| formula | system | functional | remark | result |
|---|---|---|---|---|
| pristine Al(111) surface | reaction AlMe3 → AlMe2* + Me* (dissociative adsorption), in-plane supercell area 1.10 nm² | transition-state theory on r2SCAN+rVV10 | this method missed its lab check on barriers | log10[k(400 °C)/s⁻¹], starting from the adsorbed state 10.7 |
| hydroxylated (010) surface of β-Ga2O3 with terminal and bridging OH densities of 5.8 and 5.8 nm⁻², respectively | reaction O-H* + GaMe2(OiPr) → O-GaMe(OiPr)* + CH4 (first ligand exchange), in-plane supercell area 1.37 nm² | transition-state theory on r2SCAN+rVV10 | this method missed its lab check on barriers; a higher saddle may lie on the way; other bonds change too | log10[k(100 °C)/s⁻¹], starting from the adsorbed state -3.3; log10[k(200 °C)/s⁻¹], starting from the adsorbed state 0.0; log10[k(300 °C)/s⁻¹], starting from the adsorbed state 2.2; log10[k(400 °C)/s⁻¹], starting from the adsorbed state 3.7 |
| β-Si3N4(0001) slab with 6.0 NH2 and 6.0 NH surface sites per nm² | reaction N-H* + GeH4 → N-GeH3* + H2 (first ligand exchange), A_cell = 1.50 nm² | transition-state theory on HSE06-D3(BJ)//r2SCAN+rVV10 with a ωB97M-V cluster correction | r2SCAN+rVV10 missed its lab check on barriers | base-10 log of the elementary-step rate constant, in s⁻¹, from the adsorbed initial state at 300 °C -5.3; base-10 log of the elementary-step rate constant, in s⁻¹, from the adsorbed initial state at 400 °C -2.9 |
| Si0.5Ge0.5(100), with OH on each dimer's Si and H on its Ge, on alternate sides of the row | etch step (*GeH)(*Si)2Si(OH) + H2O(g) + H2O(g) → (*GeH)(*Si)Si(OH)2 + *SiH + H2O(g) (H2O breaking the Si-Si back bond, with a second H2O as the proton's relay), at the Si that starts bonded to O at 1.66, Si at 2.35, Si at 2.36 and Ge at 2.47 Å, whose 2.36 Å bond breaks, 1.22 nm² cell | transition-state theory on HSE06-D3(BJ)//r2SCAN+rVV10 | r2SCAN+rVV10 missed its lab check on barriers; one random arrangement of the alloy | log base 10 of the per-second reaction rate constant of the adsorbed species at 25 °C -18.9; log base 10 of the per-second reaction rate constant of the adsorbed species at 250 °C -6.3; log base 10 of the per-second reaction rate constant of the adsorbed species at 600 °C 0.4 |
| hydroxylated Al2O3(0001) of the α phase, with 15.3 bridging OH groups per nm² | reaction O-H* + O-Ga(OH)2* → (O)2Ga(OH)* + H2O (condensation; following O-H* + GaMe3 → O-GaMe2* + CH4 and then O-GaMe2* + H2O → O-GaMe(OH)* + CH4 and then O-GaMe(OH)* + H2O → O-Ga(OH)2* + CH4; the grafted Ga is bonded to one O and one OH of the surface), A_cell = 1.37 nm² | transition-state theory on r2SCAN+rVV10 | not checked against measurements; the products lie above the transition state | log₁₀ k at 100 °C (barrier crossing, k in s⁻¹) 2.8; log₁₀ k at 200 °C (barrier crossing, k in s⁻¹) 4.9; log₁₀ k at 300 °C (barrier crossing, k in s⁻¹) 6.2; log₁₀ k at 400 °C (barrier crossing, k in s⁻¹) 7.1 |
| clean GaAs(001)-c(4×4)α surface | reaction GaCl3(g) → GaCl2* + Cl* (dissociative adsorption; GaCl2 goes to the As atom and Cl to the Ga atom) at the two atoms of one dimer (bare Ga and bare As), central dimer of the block, 1.28 nm² surface cell | transition-state theory on r2SCAN+rVV10 | this method missed its lab check on barriers | log10[k(400 °C)/s⁻¹], starting from the adsorbed state 9.5; log10[k(550 °C)/s⁻¹], starting from the adsorbed state 10.1; log10[k(700 °C)/s⁻¹], starting from the adsorbed state 10.5 |
| otherwise clean Ge(001)-(2×1) surface | reaction Br* + H* → HBr(g) (recombinative desorption) at facing atoms of two dimer rows (Ge-Br and Sn-H), in-plane supercell area 2.56 nm² | transition-state theory on rev-vdW-DF2//r2SCAN+rVV10 | r2SCAN+rVV10 missed its lab check on barriers; the products lie above the transition state | log10 k (k in s⁻¹) at 300 °C 6.4; log10 k (k in s⁻¹) at 400 °C 7.4; log10 k (k in s⁻¹) at 500 °C 8.1 |
| SiO2(101) surface (α-cristobalite) bearing 4.9 OH/nm² as single silanols | reaction O-V(NMe2)3* → O-VH(NMe2)2* + MeN=CH2 (β-hydride elimination; following O-H* + V(NMe2)4 → O-V(NMe2)3* + HNMe2; the grafted V is bonded to one O of the surface), in-plane supercell area 1.63 nm² | transition-state theory on HSE06-D3(BJ)//r2SCAN+rVV10 | not checked against measurements; the products lie above the transition state; the reference surface isn't in its lowest form | lg(k/s⁻¹), path start → TS, at 100 °C -17.9; lg(k/s⁻¹), path start → TS, at 200 °C -11.4; lg(k/s⁻¹), path start → TS, at 300 °C -7.2; lg(k/s⁻¹), path start → TS, at 400 °C -4.3 |
| Si(100)-(2×1)-H with singly H-terminated dimer atoms | reaction Si-H* + Sb(NMe2)3 → Si-Sb(NMe2)2* + HNMe2 (ligand exchange on a hydrogen-ended surface), in-plane supercell area 1.18 nm² | transition-state theory on r2SCAN+rVV10 | not checked against measurements | log10[k(100 °C)/s⁻¹], starting from the adsorbed state 6.1; log10[k(200 °C)/s⁻¹], starting from the adsorbed state 7.5; log10[k(300 °C)/s⁻¹], starting from the adsorbed state 8.3; log10[k(400 °C)/s⁻¹], starting from the adsorbed state 9.0 |
| hydroxylated rutile-phase SnO2(110) bearing 4.7 terminal and 4.7 bridging OH groups per nm² | reaction O-H* + O-SnCl3* → (O)2SnCl2* + HCl (later ligand exchange; following O-H* + SnCl4 → O-SnCl3* + HCl; the grafted Sn is bonded to one O and one OH of the surface), in-plane supercell area 1.29 nm² | transition-state theory on rev-vdW-DF2//r2SCAN+rVV10 | r2SCAN+rVV10 missed its lab check on barriers; sensitive to the slab's thickness; the products lie above the transition state | log10 k (k in s⁻¹) at 100 °C 2.3; log10 k (k in s⁻¹) at 200 °C 4.5; log10 k (k in s⁻¹) at 300 °C 5.9; log10 k (k in s⁻¹) at 400 °C 6.9 |
| Ge(100)-(2×1)-H with singly H-terminated dimer atoms | reaction Ge-H* + ZrCp(NMe2)3 → Ge-Zr(C5H5)(NMe2)2* + HNMe2 (ligand exchange on a hydrogen-ended surface), in-plane supercell area 1.28 nm² | transition-state theory on HSE06-D3(BJ)//r2SCAN+rVV10 | not checked against measurements; a lower path may exist | log10[k(100 °C)/s⁻¹], starting from the adsorbed state 9.6; log10[k(200 °C)/s⁻¹], starting from the adsorbed state 10.2; log10[k(300 °C)/s⁻¹], starting from the adsorbed state 10.7; log10[k(400 °C)/s⁻¹], starting from the adsorbed state 11.0 |
| amorphous HfF4 | ligand transfer F* + SiCl(CH3)3 → Cl* + SiF(CH3)3, which hands Cl to a top Hf atom (originally bonded to 6 F), 1.39 nm² cell | transition-state theory on rev-vdW-DF2//r2SCAN+rVV10 | r2SCAN+rVV10 missed its lab check on barriers; one site of one small amorphous model | log10 of the kinetic constant in s⁻¹ for the adsorbed molecule passing over the barrier at 150 °C 5.4; log10 of the kinetic constant in s⁻¹ for the adsorbed molecule passing over the barrier at 250 °C 6.8; log10 of the kinetic constant in s⁻¹ for the adsorbed molecule passing over the barrier at 350 °C 7.7 |
| fluorinated wurtzite ZnO(10-10) with 11.9 F/nm² | ligand transfer F* + SiBr(CH3)3 → Br* + SiF(CH3)3, which hands Br to a top Zn atom (originally bonded to 4 F and 1 O), 1.34 nm² slab cell | transition-state theory on ωB97M-V//r2SCAN+rVV10 | r2SCAN+rVV10 missed its lab check on barriers; the barrier may be largely the molecule's release from another site; the surface is metastable, as it has a lower form | log10 of the kinetic constant in s⁻¹ for the adsorbed molecule passing over the barrier at 150 °C 5.8; log10 of the kinetic constant in s⁻¹ for the adsorbed molecule passing over the barrier at 250 °C 7.1; log10 of the kinetic constant in s⁻¹ for the adsorbed molecule passing over the barrier at 350 °C 8.0 |
| monoclinic-phase ZrO2(-111) after hydroxylation, with 2.3 nm⁻² terminal OH, 2.3 nm⁻² bridging OH and 2.3 nm⁻² H2O | etch step HF(g) → F (on 1 Zr) + H (on 1 O) (HF splitting its H-F bond, starting over Zr and O), A_cell = 1.33 nm² | transition-state theory on RPBE//r2SCAN+rVV10 | not checked against measurements | log base 10 of the per-second reaction rate constant of the adsorbed species at 25 °C 11.4; log base 10 of the per-second reaction rate constant of the adsorbed species at 250 °C 11.9; log base 10 of the per-second reaction rate constant of the adsorbed species at 600 °C 12.1 |
| 4H-SiC(0001) with every top-layer Si capped by one H | reaction Si-H* + SiH3(NiPr2) → Si-SiH3* + HNiPr2 (ligand exchange on a hydrogen-ended surface), A_cell = 0.98 nm² | transition-state theory on HSE06-D3(BJ)//r2SCAN+rVV10 with a ωB97M-V cluster correction | not checked against measurements; a lower path may exist; on the hexagonally stacked one of this polytype's two terraces; this method's largest rise lies between other states | base-10 log of the elementary-step rate constant, in s⁻¹, from the adsorbed initial state at 100 °C -17.1; base-10 log of the elementary-step rate constant, in s⁻¹, from the adsorbed initial state at 200 °C -11.0; base-10 log of the elementary-step rate constant, in s⁻¹, from the adsorbed initial state at 300 °C -6.9; base-10 log of the elementary-step rate constant, in s⁻¹, from the adsorbed initial state at 400 °C -4.1 |
| β2(2×4) InAs (001) slab with an otherwise bare surface | reaction AsH2C(CH3)3(g) + Cl* → AsHC(CH3)3* + HCl(g) (exchange with a surface group; the molecule's H atom bonds to the surface group's Cl atom, and the rest of the molecule stays on the surface) at a surface In atom at the trench's edge, adjacent As-H group, surface supercell of 2.96 nm² | transition-state theory on r2SCAN+rVV10 | not checked against measurements; a lower path may exist; the products lie above the transition state; the saddle may be that of another motion | log10[k(400 °C)/s⁻¹], starting from the adsorbed state 3.6; log10[k(550 °C)/s⁻¹], starting from the adsorbed state 5.5; log10[k(700 °C)/s⁻¹], starting from the adsorbed state 6.7 |
| α-AlF3(01-12) at its sixfold site | ligand transfer F* + Al(C2H5)3 → C2H5* + AlF(C2H5)2, which hands C2H5 to a top Al atom (originally bonded to 6 F), 1.92 nm² cell | transition-state theory on ωB97M-V//r2SCAN+rVV10 | r2SCAN+rVV10 missed its lab check on barriers; a higher saddle may lie on the way; a lower path may exist; the products lie above the transition state | log10 of the kinetic constant in s⁻¹ for the adsorbed molecule passing over the barrier at 150 °C -2.4; log10 of the kinetic constant in s⁻¹ for the adsorbed molecule passing over the barrier at 250 °C 0.6; log10 of the kinetic constant in s⁻¹ for the adsorbed molecule passing over the barrier at 350 °C 2.5 |
| zinc-blende ZnS(110), with one H2S for each top Zn, a third of them split into SH and H | reaction S-H* + TiCl4 → S-TiCl3* + HCl (first ligand exchange), 1.22 nm² cell | transition-state theory on rev-vdW-DF2//r2SCAN+rVV10 | r2SCAN+rVV10 missed its lab check on barriers; the reference surface relaxed to a lower form | log10[k(300 °C)/s⁻¹], starting from the adsorbed state 6.5; log10[k(400 °C)/s⁻¹], starting from the adsorbed state 7.4 |
| bixbyite In2O3(111) ALD starting surface with 3.4 bridging hydroxyls (OH) per nm² | reaction O-SnBr3* + H2O → O-SnBr2(OH)* + HBr (co-reactant's ligand exchange; following O-H* + SnBr4 → O-SnBr3* + HBr; the grafted Sn is bonded to one O and one OH of the surface), in-plane supercell area 1.78 nm² | transition-state theory on ωB97M-V//r2SCAN+rVV10 | r2SCAN+rVV10 missed its lab check on barriers; a higher saddle may lie on the way; a lower path may exist; the barrier may be largely the molecule's release from another site; the products lie above the transition state | log10[k(400 °C)/s⁻¹], starting from the adsorbed state 3.5 |
| bare bixbyite Y2O3(111) | ligand transfer O* + SiF4 → O-SiF3* + F*, which hands F to a top Y atom (originally bonded to 5 O), 1.94 nm² cell | transition-state theory on rev-vdW-DF2//r2SCAN+rVV10 | not checked against measurements; the barrier may be largely the molecule's release from another site; the ligand ends on another atom | log10 of the kinetic constant in s⁻¹ for the adsorbed molecule passing over the barrier at 150 °C 10.0; log10 of the kinetic constant in s⁻¹ for the adsorbed molecule passing over the barrier at 250 °C 10.7; log10 of the kinetic constant in s⁻¹ for the adsorbed molecule passing over the barrier at 350 °C 11.1 |
| LaF3 (0001) surface | ligand transfer F* + AlCl(CH3)2 → CH3* + AlFCl(CH3), which hands CH3 to a top La atom (originally bonded to 9 F; already with 2 CH3 in place of as many F), 1.33 nm² slab cell | transition-state theory on ωB97M-V//r2SCAN+rVV10 | r2SCAN+rVV10 missed its lab check on barriers; a higher saddle may lie on the way; the products lie above the transition state | log10 of the kinetic constant in s⁻¹ for the adsorbed molecule passing over the barrier at 150 °C -12.5; log10 of the kinetic constant in s⁻¹ for the adsorbed molecule passing over the barrier at 250 °C -7.7; log10 of the kinetic constant in s⁻¹ for the adsorbed molecule passing over the barrier at 350 °C -4.5 |
| a-InGaZnO4 at a surface coverage of 6.9 OH/nm² | reaction O-H* + O-TiCl3* → (O)2TiCl2* + HCl (later ligand exchange; following O-H* + TiCl4 → O-TiCl3* + HCl; the grafted Ti is bonded to one O and one OH of the surface), A_cell = 1.16 nm² | transition-state theory on HSE06-D3(BJ)//r2SCAN+rVV10 | r2SCAN+rVV10 missed its lab check on barriers; one patch of a glass that a learned potential made; the products lie above the transition state | log₁₀ k at 100 °C (barrier crossing, k in s⁻¹) 5.9; log₁₀ k at 200 °C (barrier crossing, k in s⁻¹) 7.4; log₁₀ k at 300 °C (barrier crossing, k in s⁻¹) 8.3; log₁₀ k at 400 °C (barrier crossing, k in s⁻¹) 9.0 |